DFT results

Crystal & Theory & Remark & Result \\
\hline
amorphous germanium-tellurium (48 at.% Ge and 52 at.% Te) & r²SCAN+rVV10 & a learned potential made the glass & harmonic c$_{V}$ at 500 K 0.244 kJ/(kg K); harmonic c$_{V}$ at 600 K 0.244 kJ/(kg K) \\
amorphous Ge$_{23.3}$Zr$_{10}$O$_{66.7}$ & r²SCAN+rVV10 & a learned potential made the glass & harmonic c$_{V}$ at 100 K 0.202 kJ/(kg K); harmonic c$_{V}$ at 150 K 0.302 kJ/(kg K); harmonic c$_{V}$ at 200 K 0.380 kJ/(kg K); harmonic c$_{V}$ at 250 K 0.440 kJ/(kg K); harmonic c$_{V}$ at 300 K 0.487 kJ/(kg K); harmonic c$_{V}$ at 400 K 0.550 kJ/(kg K) \\
amorphous germanium-arsenic-selenium-sulfur (27 at.% Ge, 23 at.% As, 44 at.% Se and 6 at.% S) & r²SCAN+rVV10 & a learned potential made the glass & harmonic c$_{V}$ at 100 K 0.222 kJ/(kg K); harmonic c$_{V}$ at 150 K 0.272 kJ/(kg K); harmonic c$_{V}$ at 200 K 0.297 kJ/(kg K); harmonic c$_{V}$ at 250 K 0.310 kJ/(kg K); harmonic c$_{V}$ at 300 K 0.319 kJ/(kg K); harmonic c$_{V}$ at 400 K 0.327 kJ/(kg K) \\
amorphous germanium-selenium-sulfur (7 at.% Ge, 68 at.% Se and 25 at.% S) & r²SCAN+rVV10 & a learned potential made the glass & harmonic c$_{V}$ at 100 K 0.246 kJ/(kg K); harmonic c$_{V}$ at 150 K 0.296 kJ/(kg K); harmonic c$_{V}$ at 200 K 0.323 kJ/(kg K); harmonic c$_{V}$ at 250 K 0.338 kJ/(kg K); harmonic c$_{V}$ at 300 K 0.348 kJ/(kg K); harmonic c$_{V}$ at 400 K 0.358 kJ/(kg K) \\
amorphous C64B18Si18 at 2.051 g/cm³ & r²SCAN+rVV10 & a learned potential made the glass & harmonic c$_{V}$ at 100 K 0.197 kJ/(kg K); harmonic c$_{V}$ at 150 K 0.373 kJ/(kg K); harmonic c$_{V}$ at 200 K 0.546 kJ/(kg K); harmonic c$_{V}$ at 250 K 0.702 kJ/(kg K); harmonic c$_{V}$ at 300 K 0.839 kJ/(kg K); harmonic c$_{V}$ at 400 K 1.06 kJ/(kg K) \\
amorphous germanium-antimony-selenium (25 at.% Ge, 15 at.% Sb and 60 at.% Se) & r²SCAN+rVV10 & a learned potential made the glass & harmonic c$_{V}$ at 100 K 0.211 kJ/(kg K); harmonic c$_{V}$ at 150 K 0.250 kJ/(kg K); harmonic c$_{V}$ at 200 K 0.268 kJ/(kg K); harmonic c$_{V}$ at 250 K 0.278 kJ/(kg K); harmonic c$_{V}$ at 300 K 0.283 kJ/(kg K); harmonic c$_{V}$ at 400 K 0.289 kJ/(kg K) \\
amorphous Si$_{26.3}$Ca$_{8.4}$Y$_{5.2}$O$_{42.7}$N$_{17.4}$ & r²SCAN+rVV10 & a learned potential made the glass & harmonic c$_{V}$ at 500 K 0.829 kJ/(kg K); harmonic c$_{V}$ at 600 K 0.875 kJ/(kg K) \\
amorphous Si52B34Mg14 oxide & r²SCAN+rVV10 & a learned potential made the glass & harmonic c$_{V}$ at 500 K 1.05 kJ/(kg K); harmonic c$_{V}$ at 600 K 1.13 kJ/(kg K) \\